Computed values

Q: What does AM05 give for AlSc3O6 (space group R3) (remark: doubtful)?
A: The hole effective mass mh* harmonically averaged over directions is 1.374 m_0.

Q: What does PBE give for NbZn2 (space group Fd-3m)?
A: The compression modulus is 142 GPa.

Q: What does PBEsol give for monoclinic CaZrPd4P4 (space group C2/m) ((100) in-plane biaxial strain of +1%)?
A: The electronic DOS in a window of about ±0.2 eV centered on the Fermi energy is 0.343 states/eV per atom.

Task: estimate the PBE result for orthorhombic In2Sb2SeSTe4 (space group Imm2).
Answer: mean atomic volume 30 Å³/atom

Task: estimate the PBEsol result for trigonal Pt2Al3 (space group P-3m1) (remark: without LO-TO splitting).
Answer: highest phonon wavenumber at q = 0 (without LO–TO splitting) 357 cm-1

Task: estimate the PBE result for LaLuO2S (space group P3m1) (+1.5% biaxial strain in the (0001) plane).
Answer: ΔE vs. the undeformed cell 3.921 meV atom⁻¹ and mean in-plane stress σ∥ (positive = tensile) 1.943 GPa

Task: estimate the PBE result for tetragonal Ir5Sn7 (space group I4mm).
Answer: mean atomic volume 21 Å³/atom

Q: What does LDA give for trigonal Sb3B5N8 (space group P3m1) (remark: doubtful: it includes the strain energy of another functional's geometry)?
A: The ΔHf is 0.0 eV per atom.

Q: What does PBEsol give for orthorhombic WTi2VO8 (space group Cmm2)?
A: The mean atomic volume is 10 Å³/atom.

Task: estimate the PBEsol result for Ti7CrN8 (space group P-3m1).
Answer: electronic DOS in a window of about ±0.4 eV centered on the Fermi energy 0.471 states/eV per atom, spin polarization ratio near the Fermi energy -3.61 % and largest on-site spin moment 1.451 μ_B

Q: What does PBE give for trigonal Hg2MgHfSe4 (space group P-3m1)?
A: The electronic DOS in a window of about ±0.2 eV centered on the Fermi energy is 0.474 states/eV per atom.

Task: estimate the WC result for orthorhombic Sr2BiTaO6 (space group Amm2).
Answer: calculated bandgap 3.5 eV